Simulation summary

Within LAK on r²SCAN geometries, BAs (F-43m) with Ge on 1.56% of the As sites (5.7×10²⁰ cm⁻³) (periodic array of neutral dopants, at the undoped r2SCAN lattice, no spin-orbit coupling) (remark: the same calculation in HSE06 missed its lab check) is found to have a Drude effective mass for an equal density of holes in the rigid bands of the undoped host of 0.338 m_0 and an unscreened plasma energy Ep for an equal density of holes in the frozen band structure of the undoped crystal of 1.53 eV.
Within HSE06 on r²SCAN geometries, GaP (space group F-43m) doped with Cd to 1.5×10²¹ cm⁻³ (6.25% substitution of Ga) (periodic dopants in the neutral charge state, lattice vectors of the r2SCAN-relaxed undoped host, spin-orbit effects omitted) (remark: this method missed its lab check) is found to have a Drude effective mass for an equal density of holes in the rigid bands of the undoped host of 0.475 m_0 and an unscreened plasma energy Ep for an equal density of holes in the frozen band structure of the undoped crystal of 2.12 eV.
BAs (F-43m) with Se on 1.56% of the As sites (5.7×10²⁰ cm⁻³) (periodic array of neutral dopants, at the undoped r2SCAN lattice, no spin-orbit coupling) was studied in LAK on r²SCAN geometries (remark: the same calculation in HSE06 missed its lab check), where its rigid-band conductivity effective mass of the pure host at the same free-electron density equals 0.335 m_0 and its unscreened ħω_p (undoped host, rigid bands, same electron concentration) equals 1.53 eV.
GaAlAs₂ in the P-4m2 structure with 3.12% substitution of As by Te (6.8×10²⁰ cm⁻³) (ordered alloy, periodically repeated neutral dopants, lattice constants fixed at the undoped r2SCAN values, no SOC) was studied in TASK on r²SCAN geometries (remark: the same calculation in HSE06 missed its lab check; the sampled k-points may miss some valleys), where its Drude effective mass of the pure host with as many conduction electrons on a homogeneous positive background equals 0.337 m_0 and its unscreened ħω_p (undoped host, same electron count, jellium background) equals 1.67 eV.
GaAlAs₂ (P-4m2) at a substitutional Mg doping level of 1.4×10²¹/cm³ (12.5% of Al positions) (ordered alloy, periodically repeated neutral dopants, lattice constants fixed at the undoped r2SCAN values, no SOC) was studied in TASK on r²SCAN geometries (remark: the same calculation in HSE06 missed its lab check), where its Drude effective mass for an equal density of holes in the rigid bands of the undoped host equals 0.503 m_0 and its unscreened plasma energy Ep for an equal density of holes in the frozen band structure of the undoped crystal equals 1.94 eV.
Within LAK on r²SCAN+rVV10 geometries, WSe₂ (2H polytype, P63/mmc) containing 6.7×10²⁰ Cl atoms per cm³ on 2.08% of its Se lattice sites (non-SOC calculation, bulk layered phase, ordered array of charge-neutral dopants, undoped lattice constants from r2SCAN+rVV10) (remark: the same calculation in HSE06 missed its lab check) is found to have a rigid-band conductivity effective mass of the pure host at the same free-electron density of 0.568 m_0 and an unscreened ħω_p (undoped host, rigid bands, same electron concentration) of 1.28 eV.
Within HSE06 on r²SCAN geometries, diamond (Fd-3m) with Sb_C defects at a concentration of 2.8×10²¹ cm⁻³ (site fraction 1.56%) (periodic dopants in the neutral charge state, lattice vectors of the r2SCAN-relaxed undoped host, spin-orbit effects omitted) (remark: this method missed its lab check) is found to have a rigid-band conductivity effective mass of the pure host at the same free-electron density of 0.425 m_0 and an unscreened ħω_p (undoped host, rigid bands, same electron concentration) of 3.00 eV.
Br-doped HfS₂ (P3̅m1), 2.08% Br_S, 6.2×10²⁰ cm⁻³ (non-SOC calculation, bulk layered phase, ordered array of charge-neutral dopants, undoped lattice constants from r2SCAN+rVV10) was studied in HSE06 on r²SCAN+rVV10 geometries (remark: this method missed its lab check), where its rigid-band conductivity effective mass of the pure host at the same free-electron density equals 0.663 m_0 and its unscreened ħω_p (undoped host, rigid bands, same electron concentration) equals 1.14 eV.